Q: What does RPBE give for the (001) face of AlCo6Fe5 (No. 71)?
A: The RPBE adsorption energy of O is -0.45 eV.

Q: What does RPBE give for NbHf5C6 (No. 12)?
A: The RPBE adsorption energy of O is 0.116 eV.

Task: estimate the RPBE result for the (0001) face of Ir3Nd (No. 166).
Answer: RPBE adsorption energy of O -0.91 eV, RPBE adsorption energy of N -0.62 eV and RPBE adsorption energy difference E_ads(N) − E_ads(O) 0.291 eV

Task: estimate the RPBE result for the (100) surface of Ca2PtCu (P21/m).
Answer: RPBE adsorption energy of O -0.73 eV, ΔE_ads(CO) at the RPBE level -0.90 eV and E_ads(O) − E_ads(CO) (RPBE) 0.169 eV